First-principles data

surface reaction Ru(CH2CHCH2)2_ads → Ru(CH2CHCH2)(CH2CCH2)_ads + H_ads on single-crystal Ru(0001) by harmonic transition-state theory on optB88-vdW//rev-vdW-DF2 (remark: the same calculation in rev-vdW-DF2 missed its lab check on barriers; the barrier may be far too high, as the path may not begin at the reactant's lowest pose) → log₁₀ of the forward rate constant k_f (s⁻¹) at 200 °C 7.4, log₁₀ of the forward rate constant k_f (s⁻¹) at 300 °C 8.5, log₁₀ of the forward rate constant k_f (s⁻¹) at 400 °C 9.2, lg(k_rev/s⁻¹) at 300 °C, site-normalised, unit coverages 4.7
surface reaction SiHBr3_ads → SiHBr2_ads + Br_ads on single-crystal Mo(110) by harmonic transition-state theory on RPBE//rev-vdW-DF2 (remark: it probably has a faster way to split; the reactant is unbound in this method, so this means little) → log₁₀ of the forward rate constant k_f (s⁻¹) at 200 °C 12.4, log₁₀ of the forward rate constant k_f (s⁻¹) at 300 °C 12.4, log₁₀ of the forward rate constant k_f (s⁻¹) at 400 °C 12.4